We ran HSE06 on interstitial H near the interface of SiO2 on GaN(1-100) (1.3 Å into the GaN from interface 2, bonded to 1 N at charge +1, bonded to 3 Ga at charge -1) (remark: one site in one model; the H stays a proton, with its electrons on the stack's own atoms; this method missed its lab check) and found that its isotropic 69Ga hyperfine parameter at the most spin-polarized atom in charge state 0 is 4473.1 MHz.